Simulation summary

Sr3Ni4In4 in I-43m
functional: r2SCAN
remark: metallic, and in good metals electrons carry most of the heat
bulk over shear modulus: 2.21
longitudinal sound speed: 4.05 km/s
transverse sound speed: 2.15 km/s
mean sound speed: 2.40 km/s
Debye temperature: 253 K
minimum lattice thermal conductivity: 0.58 W/(m K)